DFT results

crystal	symmetry	method	formation energy from the elements [eV atom⁻¹]
TiTe5	Cmcm, orthorhombic	vdW-DF-cx	-0.36